First-principles data

Formula; Space group; Case; Functional; Remark; Huang–Rhys factor for lattice relaxation after the charge-state change 0 → +1, evaluated in charge state +1; Effective harmonic phonon energy of the q = +1 potential energy curve in the +1/0 configuration coordinate diagram [meV]; Huang–Rhys factor for lattice relaxation after the charge-state change +1 → 0, evaluated in charge state 0; Effective harmonic phonon energy of the q = 0 potential energy curve in the +1/0 configuration coordinate diagram [meV]
alpha-quartz SiO2; P3221; Al on Si's site next to a vacancy of O, net spin 0 μB at charge +1 and 1 μB at charge 0, in a metastable form at charge +1; HSE06 hybrid DFT; "it has rearranged away from the named sites; one charge is never the lowest (negative U); one vibration describes it poorly; such values missed their lab check"; 93; 30; 100; 26